First-principles data

Formula, Symmetry, Functional, Result, measured
Fe₄Sb₁₂Th, No. 204, DFT-r2SCAN, mass per unit volume 8.43 g/cc; signed distance to the hull of all other phases (positive above) 66 meV atom⁻¹; cohesive energy per atom 3.34 eV/atom, -
LiInS2, R-3m, DFT-r2SCAN, mass per unit volume 4.10 g/cc; signed distance to the hull of all other phases (positive above) 39 meV atom⁻¹; cohesive energy per atom 3.57 eV/atom, "LiInS2 (orthorhombic, Pna21): density = 3.54 g/cm³"
Mo₂Si₁₂Ta₃V, No. 21, DFT-r2SCAN, mass per unit volume 7.54 g/cc; signed distance to the hull of all other phases (positive above) 28 meV atom⁻¹; cohesive energy per atom 5.74 eV/atom; electronic density of states at the Fermi level N(EF) 0.37 per eV per atom, -
Zn3BeSe4, P-43m, r2SCAN+rVV10, mass per unit volume 5.15 g/cc; signed distance to the hull of all other phases (positive above) 16 meV atom⁻¹; cohesive energy per atom 3.31 eV/atom, -
Li₂Se₃Ti, No. 12, r2SCAN+rVV10, mass per unit volume 4.39 g/cc; signed distance to the hull of all other phases (positive above) -5 meV atom⁻¹; cohesive energy per atom 4.08 eV/atom, -
CuFe₂Pt, No. 123, DFT-r2SCAN, mass per unit volume 11.97 g/cc; signed distance to the hull of all other phases (positive above) 27 meV atom⁻¹; cohesive energy per atom 4.89 eV/atom; electronic density of states at the Fermi level N(EF) 0.53 per eV per atom, -
KTb2AgSe4, Cmcm, r2SCAN+rVV10, mass per unit volume 6.14 g/cc; signed distance to the hull of all other phases (positive above) 19 meV atom⁻¹, -
Mo₂Si₂TiV₃, No. 5, DFT-r2SCAN, mass per unit volume 6.79 g/cc; cohesive energy per atom 5.40 eV/atom; electronic density of states at the Fermi level N(EF) 0.974 per eV per atom, -
AlCuN₄Si₂, No. 7, r2SCAN+rVV10, mass per unit volume 4.28 g/cc; signed distance to the hull of all other phases (positive above) 77 meV atom⁻¹; cohesive energy per atom 5.71 eV/atom, -
ordered ZnHf₀.₅Ti₀.₅N₂, No. 9, DFT-r2SCAN, mass per unit volume 7.51 g/cc; cohesive energy per atom 5.22 eV/atom, -
Al₃BCs₄O₁₆Ti₄, No. 121, DFT-r2SCAN, mass per unit volume 3.42 g/cc; signed distance to the hull of all other phases (positive above) 21 meV atom⁻¹; cohesive energy per atom 5.99 eV/atom, -
AsGaGeO₂Y₂Zn, No. 160, r2SCAN+rVV10, mass per unit volume 5.85 g/cc; signed distance to the hull of all other phases (positive above) 65 meV atom⁻¹; cohesive energy per atom 5.19 eV/atom, -
CuInMg₂Te₄, No. 121, r2SCAN+rVV10, mass per unit volume 4.84 g/cc; signed distance to the hull of all other phases (positive above) 24 meV atom⁻¹; cohesive energy per atom 3.21 eV/atom, -
Mg₅Sb₄Zr₂, No. 115, DFT-PBEsol, mass per unit volume 4.95 g/cc; signed distance to the hull of all other phases (positive above) 39 meV atom⁻¹; electronic density of states at the Fermi level N(EF) 0.23 per eV per atom, -
MoO₅Zr, No. 129, rev-vdW-DF2, mass per unit volume 4.38 g/cc; signed distance to the hull of all other phases (positive above) 176 meV atom⁻¹, -
GaNi₂O₄, No. 227, DFT-r2SCAN, mass per unit volume 6.07 g/cc; signed distance to the hull of all other phases (positive above) 15 meV atom⁻¹; cohesive energy per atom 4.84 eV/atom; electronic density of states at the Fermi level N(EF) 0.45 per eV per atom, -